Q: What does r²SCAN+D3(BJ)+SOC give for neutral antisite platinum on the magnesium sublattice in Mg-W-Pt compound MgWPt$_{2}$ in P4/mmm, No. 123 (simulation box of 32 atoms)?
A: The electronic density of states near the Fermi level (within about 0.4 eV) is 0.445 states/eV per atom.

Q: What does LDA give for a neutral gallium-site vacancy (4-fold site) in Al$_{4}$As$_{3}$Ga$_{2}$N$_{3}$ in P3m1, No. 156 (simulation box of 36 atoms)?
A: The electronic density of states near the Fermi level (within about 0.4 eV) is 0.131 states/eV per atom.

Task: estimate the r²SCAN result for a palladium substitutional on aluminum in L12 AlPt$_{3}$ (sublattice concentration 1/8).
Answer: electronic density of states near the Fermi level (within about 0.4 eV) 0.721 states/eV per atom

Task: estimate the r²SCAN+D3(BJ) result for the hafnium tantalum platinum sulfide HfTa$_{2}$Pt$_{2}$S$_{10}$ in P-1, No. 2.
Answer: electronic density of states near the Fermi level (within about 0.4 eV) 0.286 states/eV per atom

Q: What does LDA give for the vanadium selenide VSe$_{2}$ in P6$_{3}$/mmc, No. 194?
A: The electronic density of states near the Fermi level (within about 0.4 eV) is 0.647 states/eV per atom, the spin polarisation near the Fermi level is -4.41 % and the highest spin moment of any atom is 0.703 μB.

Q: What does PBEsol+SOC give for a zinc substitutional on iron in magnesium iron phosphide Mg$_{2}$Fe$_{3}$P in R-3m, No. 166 (sublattice concentration 1/12) (remark: not the ground state)?
A: The electronic density of states near the Fermi level (within about 0.4 eV) is 0.768 states/eV per atom, the M$_{tot}$ per cell is 18.36 μB, the highest spin moment of any atom is 1.872 μB and the largest single-atom μ$_{orb}$ (magnitude) is 0.054 μB.

Task: estimate the r²SCAN result for ordered Mg$_{0.5}$Cd$_{1.5}$Sc$_{3}$Ag in I4mm, No. 107.
Answer: electronic density of states near the Fermi level (within about 0.4 eV) 0.866 states/eV per atom, Hill shear modulus 37.87 GPa, VRH Young's modulus 96.87 GPa, alloy formation enthalpy from the P4/mmm parent compounds Mg$_{2}$Sc$_{3}$Ag and Cd$_{2}$Sc$_{3}$Ag -3.728 meV per atom, Voigt-Reuss-Hill Poisson ratio ν$_{VRH}$ 0.279 and longitudinal wave velocity of the polycrystalline aggregate 4.745 km/s

Q: What does HSE give for Zr6C3N in C2?
A: The electronic density of states near the Fermi level (within about 0.4 eV) is 0.353 states/eV per atom and the alloy formation enthalpy from the Immm parent compounds Zr$_{3}$N$_{2}$ and Zr$_{3}$C$_{2}$ is -17.48 meV per atom.

Task: estimate the LDA result for a neutral gallium-site vacancy in La-Ag-Ga compound La$_{8}$AgGa$_{2}$ in P-1, No. 2 (simulation box of 33 atoms).
Answer: electronic density of states near the Fermi level (within about 0.4 eV) 1.121 states/eV per atom

Task: estimate the r²SCAN result for neutral antisite tellurium on the tin sublattice (site 2 of 2) in PtS$_{3}$SnTe in Cm, No. 8 (simulation box of 24 atoms).
Answer: electronic density of states near the Fermi level (within about 0.4 eV) 0.123 states/eV per atom

Task: estimate the HSE result for a phosphorus substitutional on selenium in silver selenide Ag$_{5}$Se in P-62m, No. 189 (sublattice concentration 1/6).
Answer: electronic density of states near the Fermi level (within about 0.4 eV) 0.168 states/eV per atom

Q: What does LDA give for YMnVSi2 in I-4m2 (remark: doubtful)?
A: The electronic density of states near the Fermi level (within about 0.4 eV) is 0.714 states/eV per atom, the spin polarisation near the Fermi level is -3.78 % and the highest spin moment of any atom is 2.648 μB.